Formula	Symmetry	Case	Method	Remark	Result
AgSO₄·H₂O	P1̄	-	r²SCAN	-	nearest-neighbour bond length d(H–O) 0.99 Å; nearest-neighbour bond length d(S–O) 1.46 Å; nearest-neighbour bond length d(Ag–O) 2.14 Å
TiV₃O₈	Cc	-	r²SCAN+U and HSE06	signs depend on the cell's orientation	piezoelectric stress constant (e11) 0.45 C m⁻²; piezoelectric stress constant (e12) -0.33 C m⁻²; piezoelectric stress constant (e13) -0.17 C m⁻²; piezoelectric stress constant (e15) -0.03 C m⁻²; piezoelectric stress constant (e24) 0.09 C m⁻²; piezoelectric stress constant (e26) 0.03 C m⁻²
La₅GaSe₈	I4̄	-	r²SCAN and r²SCAN+rVV10	-	ordinary index of refraction no (E ⊥ c) 3.022; nc 2.970
La₂HfO₅	Pnma	electron carriers	r²SCAN + spin-orbit coupling	-	S at carrier concentration 1e+18 cm⁻³ and T = 600 K -567 uV/K; S at carrier concentration 1e+19 cm⁻³ and T = 600 K -373 uV/K; S at carrier concentration 1e+20 cm⁻³ and T = 600 K -204 uV/K; S at carrier concentration 1e+21 cm⁻³ and T = 600 K -104 uV/K